DFT results

Within DFT-r2SCAN, the (01-18) surface of Hf2Ta2CN3 in R-3m is found to have a workfunction of 2.70 eV.
The (001) surface of Hf2GeSiTe2 in P-4m2 was studied in DFT-r2SCAN, where its workfunction equals 4.72 eV.